crystal, space group, functional, result, experiment
orthorhombic Ga2S3, "Imm2, No. 44", TASK, theoretical minimum direct energy gap 2.973 eV, Ga2S3 (Cc): band gap = 3.4 eV
TiNbC, I41md, DFT (PBEsol), bulk resistivity at room temperature 35.2 μΩ·cm, -